DFT results

amorphous InGaZnO4 (cooled at 270 K/ps), In atom (bonded to 6 O; 3.83 Å from the defect) at interstitial H (charge -1; as a hydroxyl; nearest metals Zn at 2.4 Å, Ga at 2.4 Å, Ga at 2.8 Å, Ga at 3.4 Å and Ga at 3.6 Å); HSE06 on r²SCAN geometries (remark: such values missed their lab check, which had only other elements; a learned potential made the glass; metals trap two of the electrons, and in HSE06 such forms are almost never as stable as charge +1; includes a lasting rearrangement of the glass); nuclear quadrupole interaction constant C_Q(¹¹⁵In): -119 MHz